## Hg4S3Te (P-4m2)
Stillinger-Weber (force field) results
B0: 59 GPa

## CsNaHgS2 (I-4m2)
WC results
B0: 24 GPa

## monoclinic Mo₃S₅Te (Cm)
GFN1-xTB (tight binding) results
remark: doubtful: it relaxed to a cell whose proportions differ from the given one's by over 8%
B0: 65 GPa

## cubic CaLaPdAu (F4̄3m)
MACE-MPA-0 (machine-learned potential) results
B0: 57 GPa

## triclinic H₂InI₅ (P1)
rVV10 results
B0: 10 GPa

## tetragonal Ca₃Ir₂Au (P4/mmm)
PBEsol results
B0: 80 GPa

## monoclinic GdY₃O₄F₄ (Cm)
SevenNet-0 (machine-learned potential) results
B0: 122 GPa

## TiNb2Al9 (P-3m1)
r2SCAN results
B0: 128 GPa